DFT results

[PET-OMat-S (machine-learned potential)] GeSi5C5Sn (P3m1, No. 156) (remark: doubtful: it includes the strain energy of another functional's geometry): formation energy per atom = -0.08 eV atom⁻¹
[r2SCAN meta-GGA] Pb3Si2C3 (Pm, No. 6) (remark: doubtful: it includes the strain energy of another functional's geometry): formation energy per atom = 0.77 eV atom⁻¹
[DFT-LDA] MoWTa (Amm2, No. 38) (remark: doubtful: it includes the strain energy of another functional's geometry): formation energy per atom = -0.09 eV atom⁻¹
[DFT (PBEsol)] NbFePb2O6 (P4/mmm, No. 123): formation energy per atom = -1.75 eV atom⁻¹
[PET-OMAD-S (machine-learned potential)] Pb4S2SeTe (Cmmm): formation energy per atom = -0.46 eV atom⁻¹
[MACE-MPA-0 (machine-learned potential)] t-lanthanum orthoniobate: formation energy per atom = -3.28 eV atom⁻¹
[DFT (PBE)] Lu2ScMg9 (P-3m1): formation energy per atom = -0.02 eV atom⁻¹
[PET-MAD-S 1.6 (machine-learned potential)] Sn3Sb4 (P63/m): formation energy per atom = 0.23 eV atom⁻¹
[DFT-LDA] SnO (Cmc21): formation energy per atom = -1.24 eV atom⁻¹ [measured: SnO (P4/nmm): formation enthalpy = -280.7 kJ/mol (298 K)]
[PET-OMAD-S (machine-learned potential)] A15 AuNb3: formation energy per atom = -0.14 eV atom⁻¹
[PET-OMat-S (machine-learned potential)] carborundum (P-6m2, No. 187), initial structure: P-6m2 (remark: doubtful: it includes the strain energy of another functional's geometry): formation energy per atom = 0.23 eV atom⁻¹ [measured: SiC (phase not stated): formation enthalpy = -65.3 kJ/mol (298 K)]
[DFT (PBE)] AlGa2LuO6 (R3, No. 146), R3 ordering, 54% unlike pairs: formation energy per atom = -2.53 eV atom⁻¹